First-principles data

When bcc Mo Σ33 (33.6°) asymmetric grain boundary (2̄ 1̄3 5)/(3̄ 3̄ 2) with an C interstitial (ML-potential energy ranking 3 of 76 (1 = lowest energy), solute loading 0.72 atoms per nm²) is calculated with r2SCAN, the nearest-neighbour C–Mo spacing (minimum) is 2.06 Å, the Bader charge on the carbon solute is -1.55 e and the volume of the Voronoi polyhedron around the C solute is 10.0 Å^3.